DFT results

formula & case & functional & remark & E$_{seg}$^surf for solute left on AlN after separation (reference: substitutional site in bulk Al$_{3}$Sc, negative if bound) [eV] \\
\hline
Cl on Sc sites at the coincidence-matched interface of N-terminated wurtzite AlN(000$\bar{1}$) with Al$_{3}$Sc(111) & areal solute density 1/1.16 nm⁻², commensurate 4:13 surface cells, θ = 13.9°, ε(AlN) = 3.2%, 3.2% & r²SCAN & not checked against measurements; an idealized interface, with no sites tried inside the AlN; a lower, rearranged form isn't counted; the conductor would break within itself first; the fracture surfaces are metastable; includes a transfer of charge that parted faces wouldn't have & -2.80 \\